Simulation summary

r2SCAN predicts that Ni₇Cu [Fm3̄m] has an interband ε2 (0.5 eV) of 56, an interband ε2 (0.75 eV) of 35, an interband ε2 (1 eV) of 30, an interband ε2 (1.25 eV) of 27, an interband ε2 (1.5 eV) of 24 and an interband ε2 (2 eV) of 19.

r2SCAN predicts that Sr₃PtGa₃Ge₂ [P6̄2m] has an interband ε2 (3 eV) of 12 and an interband ε2 (5 eV) of 6.5.

r2SCAN gives AgSn₅ [Cmmm] an interband ε2 (0.5 eV) of 121, an interband ε2 (0.75 eV) of 105, an interband ε2 (1 eV) of 73, an interband ε2 (1.25 eV) of 44, an interband ε2 (1.5 eV) of 30 and an interband ε2 (2 eV) of 23.

r²SCAN+rVV10 predicts that PdAu₂Te₆ [P3̄1m] has an interband ε2 (0.5 eV) of 134, an interband ε2 (0.75 eV) of 63, an interband ε2 (1 eV) of 63, an interband ε2 (1.25 eV) of 50, an interband ε2 (1.5 eV) of 32 and an interband ε2 (2 eV) of 13.